Calculated properties

With RPBE, we obtain for the (101) surface of HoIrSi [Pnma] a RPBE activation energy for N₂* dissociation of 0.99 eV, a dissociative adsorption barrier of gas-phase N₂ (RPBE) of 0.71 eV, a dissociative chemisorption energy of N₂ with fragments on neighbouring sites at the RPBE level of 0.05 eV, a N₂ dissociation TS energy (RPBE) of 0.71 eV and a RPBE E_ads(N₂, molecular) of -0.28 eV.
With RPBE, we obtain for the (110) surface of HoHfN₂ [P4/mmm] a RPBE activation energy for N₂* dissociation of 2.84 eV, a dissociative adsorption barrier of gas-phase N₂ (RPBE) of 2.56 eV, a N₂ dissociation TS energy (RPBE) of 2.56 eV and a RPBE E_ads(N₂, molecular) of -0.28 eV.
Calculations on the (100) surface of antiperovskite Y₃SnC with RPBE (remark: on the Y2C side of (100), nearest to Y) yield a RPBE activation energy for N₂* dissociation of 2.15 eV.
Calculations on the (0001) surface of NdZnGa [P6₃mc] with RPBE (remark: on the Nd side of (0001), nearest to Ga and Nd) yield a RPBE activation energy for N₂* dissociation of 1.16 eV, a N₂ dissociation TS energy (RPBE) of -0.57 eV and a dissociative chemisorption energy of N₂ with fragments on neighbouring sites at the RPBE level of -3.03 eV.
Calculations on the (001) surface of ErRuSi [P4/nmm] with RPBE (remark: on (001), nearest to Si) yield a RPBE activation energy for N₂* dissociation of 0.77 eV, a N₂ dissociation TS energy (RPBE) of 0.44 eV and a dissociative chemisorption energy of N₂ with fragments on neighbouring sites at the RPBE level of -1.83 eV.